Q: What does PET-OMAD-S (machine-learned potential) give for Al3Bi2Ga2P3 (#44)?
A: The V/N is 24.1 Å³ per atom.

Q: What does DFT-PBEsol give for AgBeCuSnTe4 (#82)?
A: The V/N is 27.7 Å³ per atom.

Task: estimate the vdW-DF-C09 result for Ag2IrLa4Ru (#6).
Answer: V/N 25.0 Å³ per atom

Task: estimate the DFT-HSE06 result for AgLaOSe (#129).
Answer: V/N 20.0 Å³ per atom

Q: What does rSCAN give for BiCdNa (#216)?
A: The V/N is 30.0 Å³ per atom.

Q: What does DFT-PBEsol give for Se3SnSr2 (#164)?
A: The V/N is 28.9 Å³ per atom.

Q: What does r2SCAN+rVV10 give for BaSnN2 (P4/nmm)?
A: The V/N is 17.7 Å³ per atom.

Task: estimate the Stillinger-Weber (force field) result for ordered Cd0.25Zn0.75Te0.25S0.25Se0.5 (#38).
Answer: V/N 24.5 Å³ per atom

Q: What does DFT-PBEsol give for Ti3MoSi2 (Cmmm)?
A: The V/N is 14.6 Å³ per atom.

Q: What does AM05 give for KIBr2 (R-3m)?
A: The V/N is 35.4 Å³ per atom.

Q: What does DFT-r2SCAN give for HfNiSc (#129)?
A: The V/N is 19.6 Å³ per atom.

Q: What does DFT-r2SCAN give for CHf2P (#194)?
A: The V/N is 15.2 Å³ per atom.

Q: What does DFT-HSE06 give for ordered InAs0.8Sb0.2 (#160) (at 1.5 GPa)?
A: The V/N is 29.0 Å³ per atom.

Q: What does mBEEF give for ordered Sn0.25Si0.75 (#44) (-1.6% uniaxial strain along [001])?
A: The V/N is 22.9 Å³ per atom.

Q: What does OFR2 give for TiW3 (P4/mmm)?
A: The V/N is 15.6 Å³ per atom.

Task: estimate the DFT-PBEsol result for LaGe2TaO8 (I-4m2).
Answer: V/N 12.6 Å³ per atom